DFT results

When a neutral Ge atom on In's site in clean InAs(110) surface (1.57 nm² surface cell) is calculated with r2SCAN+rVV10, the avg. Ge-host bond length (top atomic layer) is 2.47 Å, the mean Ge–host bond distance with Ge in the 2nd atomic layer is 2.52 Å, the mean distance from Ge in the third atomic layer to its bonded host neighbours is 2.54 Å, the average bond length between Ge and its host neighbors in the fourth atomic layer is 2.54 Å and the average Ge–host bond length for Ge in the sixth atomic layer is 2.55 Å.